Simulation summary

Crystal	Case	Theory	Remark	Result
unsupported (1̄01) nanosheet comprising 8 cationic layers of m-Hf₀.₅Zr₀.₅O₂ (P21/c)	alternating Hf/Zr layers, coverage of 1 NH₃ per 35 Å² surface cell on each side	r²SCAN+rVV10	not checked against measurements	energy change from the bare film (per NH3 taken up, negative if favorable) -1.334 eV
unsupported 8-cation-layer HfO₂ (112) slab cleaved from the tetragonal P42/nmc phase	(a, b, c) = (3.6, 3.6, 5.2) Å for indexing, 2:1 F-for-O exchange on both faces, 1 O replaced per face per 36 Å² cell	PBEsol on r²SCAN+rVV10 geometries	not checked against measurements; the bare film is only metastable; it may have no barrier to the lower form; only metastable	energy change from the bare film (per O replaced by 2 F, taking up HF and giving off H2O, negative if favorable) -3.187 eV
free-standing (100) slab of antipolar orthorhombic (Pbca) ZrO₂ with 6 cation layers	Miller indices referred to a 10.1 × 5.3 × 5.1 Å cell, 2 NH₃ adsorbed per 27 Å² surface cell on each side	LDA on r²SCAN+rVV10 geometries	not checked against measurements; the bare film is only metastable	energy change from the bare film (per NH3 taken up, negative if favorable) -1.589 eV